{"formula": "tetragonal GeO₅Sr₃", "sg": "P4/ncc, #130", "case": "Hᵢ", "xc": "DD-RSH-CAM", "(+/−) charge transition level above the VBM [eV]": 4.89, "(+/−) charge transition level below the CBM [eV]": 1.42}
{"formula": "Ba4HfTi3O12", "sg": "I4mm", "case": "(110) surface, ending in half a plane of O over Ba2Ti2O2, from the bulk band edges", "xc": "DFT (r2SCAN)", "VBM depth below vacuum [eV]": 6.1}
{"formula": "orthorhombic HfMnSi(001) surface", "sg": "Pnma, #62", "case": "outermost layer Hf, subsurface Si", "xc": "DFT (r2SCAN)", "scalar surface stress ½ Tr f (positive if tensile) [N/m]": 1.0}
{"formula": "monoclinic O₆Sr₂TaY(001) surface", "sg": "P2₁/c, #14", "case": "outermost layer O, subsurface 2 Sr, from the bulk band edges", "xc": "hybrid DFT (HSE06)", "VBM depth below vacuum [eV]": 5.2}
{"formula": "orthorhombic perovskite NiO₃Sm(100) surface", "case": "outermost layer 2 O, subsurface Sm", "xc": "DFT (r2SCAN)", "E_surf [J/m2]": 1.5}
{"formula": "diamond (C)", "case": "P_C-S_C pair", "xc": "hybrid DFT (HSE06)", "(2+/+) charge transition level above the VBM [eV]": 2.18, "(2+/+) charge transition level below the CBM [eV]": 3.12, "(+/−) charge transition level above the VBM [eV]": 3.85, "(+/−) charge transition level below the CBM [eV]": 1.45, "(−/2−) charge transition level above the VBM [eV]": 5.19, "(−/2−) charge transition level below the CBM [eV]": 0.11}
{"formula": "Ge7Si25", "sg": "P1", "case": "(001) surface, ending in Ge2Si2 over GeSi3, Ge2Si2 and 4 Si, from the bulk band edges", "xc": "DFT (r2SCAN)", "conduction band minimum below the vacuum level [eV]": 4.2}
{"formula": "IrAs₁.₅Sb₁.₅", "sg": "Im3̄, #204", "case": "random mixed crystal", "xc": "hybrid DFT (HSE06)", "Ec(k ≈ (0.23, 0.21, 0)) − E_VBM [eV]": 0.66, "Ec(P) − E_VBM [eV]": 0.73}
{"formula": "monoclinic Bi₂O₉Se₃", "sg": "P2₁/c, #14", "case": "V_O, site 4e at 0.06 0.05 0.43", "xc": "r2SCAN with HSE06 band edges", "remark": "further charges may be stable", "ZPL (e⁻ capture at q = +1) [eV]": 2.60, "relaxation energy E_rel (electron capture, initial charge +1) [eV]": 1.12, "⟨ħω⟩ (e⁻ capture, initial q = +1) [meV]": 55, "classical barrier for nonradiative electron capture in the +1 charge state [eV]": 0.49, "PL peak position for radiative electron capture by the +1 charge state [eV]": 1.48, "emission FWHM at room temperature for electron capture in charge state +1 [eV]": 0.66}
{"formula": "Ni₂₁Sn₂P₄.₃₃₃B₁.₆₆₇", "sg": "Fm3̄m, #225", "case": "random mixed crystal", "xc": "DFT (r2SCAN)", "mean Ni–P NN distance [Å]": 2.19, "mean Ni–B NN distance [Å]": 2.09}
{"formula": "monoclinic BaRh₂Si₂(001) surface", "sg": "P2₁/c, #14", "case": "outermost layer Si, subsurface Rh and Si", "xc": "DFT (r2SCAN)", "E_surf [J/m2]": 1.4}
{"formula": "rhombohedral MgSSeZn", "sg": "R3m, #160", "case": "V_Mg, in the growth that favours it most", "xc": "r2SCAN with HSE06 band edges", "E_form at the VBM (q = +3) [eV]": 2.14, "E_form at the VBM (q = +2) [eV]": 1.62, "E_form at the VBM (q = +1) [eV]": 2.75, "E_form at the VBM (q = 0) [eV]": 3.00, "E_form at the VBM (q = -1) [eV]": 3.11, "E_form at the VBM (q = -2) [eV]": 4.56}
{"formula": "hexagonal MoTe₂", "sg": "P6̄m2, #187", "case": "V_Te, site 2g at 0 0 0.4", "xc": "r2SCAN+rVV10 with HSE06 band edges", "(0/−) charge transition level above the VBM [eV]": 0.91, "(0/−) charge transition level below the CBM [eV]": 0.36, "(−/2−) charge transition level above the VBM [eV]": 1.19, "(−/2−) charge transition level below the CBM [eV]": 0.09}
{"formula": "hexagonal InLaO₃(101̄0) surface", "sg": "P6₃cm, #185", "case": "outermost layer O, subsurface LaInO, O and InLaO3, from the bulk band edges", "xc": "DFT (r2SCAN)", "VBM depth below vacuum [eV]": 5.5}
{"formula": "B-Nb2O5", "sg": "C2/c", "case": "In on Nb's site", "xc": "hybrid DFT (HSE06)", "remark": "further charges may be stable", "(0/−) charge transition level above the VBM [eV]": 0.92, "(0/−) charge transition level below the CBM [eV]": 3.18, "(−/2−) charge transition level above the VBM [eV]": 1.32, "(−/2−) charge transition level below the CBM [eV]": 2.77}
{"formula": "monoclinic O₆SrTi₂Zn(110) surface", "sg": "C2/c, #15", "case": "outermost layer O, subsurface Sr, from the bulk band edges", "xc": "DFT (r2SCAN)", "conduction band minimum below the vacuum level [eV]": 2.5}
{"formula": "wurtzite GaN", "case": "Ge hopping between interstitial positions, +2 charge state", "xc": "hybrid DFT (HSE06)", "migration barrier within the (0 0 1) plane [eV]": 0.85}
{"formula": "monoclinic BNaO₃Sr(001) surface", "sg": "P2₁/c, #14", "case": "outermost layer Na, subsurface O, from the bulk band edges", "xc": "DFT (r2SCAN)", "VBM depth below vacuum [eV]": 4.3}
{"formula": "hexagonal CuS₇SnY₃(101̄0) surface", "sg": "P6₃, #173", "case": "outermost layer S, subsurface S and Y", "xc": "DFT (r2SCAN)", "perpendicular relaxation of the outermost sulfur atoms away from the slab's central plane [Å]": -0.20}
{"formula": "orthorhombic La₂O₄SeSi", "sg": "Pbcm, #57", "case": "Zr_La, site 4d at 0.38 0.54 0.25", "xc": "hybrid DFT (HSE06)", "(+/0) charge transition level above the VBM [eV]": 1.97, "(+/0) charge transition level below the CBM [eV]": 1.78, "(0/−) charge transition level above the VBM [eV]": 2.83, "(0/−) charge transition level below the CBM [eV]": 0.92, "(−/2−) charge transition level above the VBM [eV]": 3.25, "(−/2−) charge transition level below the CBM [eV]": 0.51}
{"formula": "trigonal C₆FeMn₂N₆(101̄0) surface", "sg": "P3̄1m, #162", "case": "outermost layer 2 N, subsurface Mn, from the bulk band edges", "xc": "DFT (r2SCAN)", "conduction band minimum below the vacuum level [eV]": 2.8}
{"formula": "Mn2Al3", "sg": "P4132", "case": "(110) surface, ending in 2 Al over Al and, on the other side, ending in Al over 2 Al", "xc": "DFT (r2SCAN)", "γ_avg [J/m2]": 1.51, "average isotropic surface stress (positive = tensile) [N/m]": 0.9}
{"formula": "rutile GeO2", "sg": "P42/mnm", "case": "F on O's site next to F on O's site", "xc": "DFT (r2SCAN)", "lowest energy found at a separation of 3.76 Å relative to the nearest-neighbor pair (charge state +2) [eV]": 0.31, "lowest energy found at a separation of 3.82 Å relative to the nearest-neighbor pair (charge state +2) [eV]": 0.50, "lowest energy found at a separation of 4.3 Å relative to the nearest-neighbor pair (charge state +2) [eV]": -0.01, "lowest energy found at a separation of 4.41 Å relative to the nearest-neighbor pair (charge state +2) [eV]": -0.02}
{"formula": "AgBi3O6", "sg": "P2/m", "case": "(110) surface, ending in O over O and O, from the bulk band edges", "xc": "DFT (r2SCAN)", "conduction band minimum below the vacuum level [eV]": 5.0}
{"formula": "In5S8", "sg": "F-43m", "case": "(100) surface, ending in 2 S over In2S2", "xc": "DFT (r2SCAN)", "scalar surface stress ½ Tr f (positive if tensile) [N/m]": 0.6}
{"formula": "monoclinic MoN₃Y(110) surface", "sg": "C2/c, #15", "case": "outermost layer half a layer of N, subsurface Y", "xc": "DFT (r2SCAN)", "E_surf [J/m2]": 1.1}
{"formula": "monoclinic BiSe₂", "sg": "C2/m, #12", "case": "Br_Se, site 4i at 0.31 0 0.38, in the growth that favours it most", "xc": "r2SCAN+rVV10 with HSE06 band edges", "defect formation enthalpy with the Fermi energy at midgap [eV]": 0.42}
{"formula": "Cu₂Zn₀.₂₅Fe₀.₇₅SiS₄", "sg": "Pmn2₁, #31", "case": "random mixed crystal", "xc": "hybrid DFT (HSE06)", "calculated electronic band gap [eV]": 2.5}
{"formula": "monoclinic HfO₂", "sg": "P2₁/c, #14", "case": "V_Hf-V_O pair", "xc": "hybrid DFT (HSE06)", "remark": "the host may rearrange around v_Hf–v_O(0); the host may rearrange around v_Hf(-2)", "association energy for V_Hf²⁻ + V_O²⁺ ⇌ (V_Hf–V_O)⁰ (isolated defects minus complex) [eV]": 2.62}
{"formula": "hexagonal SSeSn", "sg": "P6₃mc, #186", "xc": "r2SCAN+rVV10", "calculated Eg^dir (with SOC) [eV]": 1.31}
{"formula": "orthorhombic AgGaS₂", "sg": "Pna2₁, #33", "case": "Agᵢ, in the growth that favours it most", "xc": "r2SCAN with HSE06 band edges", "E_form at the VBM (q = +1) [eV]": -0.15, "E_form at the VBM (q = 0) [eV]": 2.20, "E_form at the VBM (q = -1) [eV]": 5.12}
{"formula": "tetragonal Ge₅Mn₃(001) surface", "sg": "P4̄n2, #118", "case": "outermost layer MnGe₂, subsurface Mn", "xc": "DFT (r2SCAN)", "vacuum work function [eV]": 4.2}